DFT results

formula	symmetry	system	experimental value	functional	remark	result
Na₂CdSiSe₃S	Cm, monoclinic	-	-	HSEsol	-	calculated band gap 2.9 eV
Fr₂Na₃Br₅	C2/m, monoclinic	neutral hydrogen in an interstitial position, 30 atoms/cell	-	DFT-r2SCAN	-	net spin moment of the cell 1 μB
Ca₂Pd₄InSb₃	P4̄m2, tetragonal	neutral palladium antisite on the calcium site, 30-atom supercell, elemental reference states	-	BEEF-vdW	doubtful: it includes the strain energy of another functional's geometry	defect formation energy 2.6 eV
Fe₂Co₅Si	Pbam, orthorhombic	neutral iron vacancy, 32 atoms/cell	-	DFT-HSE06	-	density of states within about 0.4 eV of the Fermi level 0.276 states/eV per atom; spin polarisation near the Fermi level -14.49 %; net spin moment of the cell 55.54 μB; largest spin moment on one atom 3.291 μB
Pt₃Al	P4/mbm, tetragonal	hafnium atom occupying an aluminum lattice site, sublattice concentration 1/8	-	DFT-r2SCAN	-	lattice constant a 5.523 Å; lattice constant c 7.814 Å; mean distance from the doped site to its 10 nearest neighbours 2.788 Å; change in volume per atom 1.011 %
AlBN2	P-4m2	neutral Al vacancy, 32-atom cell	-	mBJ	doubtful	calculated widest gap near the Fermi level 1.425 eV
B-Ta2O5	C2/c	-	Ta2O5 (phase not stated): band gap = 4.2 eV (300 K)	M06-2X	-	calculated widest gap near the Fermi level 7.967 eV; calculated gap between filled and empty levels 7.967 eV
La₂Ir₃CuAl₄	C222, orthorhombic	-	-	DFT-PBEsol	-	density of states within about 0.4 eV of the Fermi level 0.696 states/eV per atom
NbCuTe₂(010) surface	P2₁/m, monoclinic	7.5 Å thick film	-	SCAN+rVV10	-	ionization energy 4.7 eV
Mg6Sn5Bi	Immm	(001) surface, 7.2 Å film	-	DFT-PBEsol	-	surface energy 0.6 J/m2
D022 VAl3	I4/mmm	Hf substituting for V, 1 in 9	-	PBEsol+DMFT	-	largest lasting moment of a d shell in the paramagnet 0.218 μB; largest instantaneous moment of a d shell 1.870 μB
Ba4SrCaO6	C2/m	-	-	DFT-HSE06	doubtful: it includes the strain energy of another functional's geometry	energy of mixing from Ba2SrO3 and Ba2CaO3 in the Immm structure 2.503 meV/atom